PBE+D3(BJ) run on orthorhombic AuBiCl4 (Cmmm, no. 65) (remark: doubtful) finished: direction-averaged hole mass mh (harmonic mean) = 1.337 mₑ
vdW-DF-cx run on hexagonal WSSe (P-6m2, no. 187) (remark: doubtful: it includes the strain energy of another functional's geometry) finished: heat of formation = -0.76 eV/atom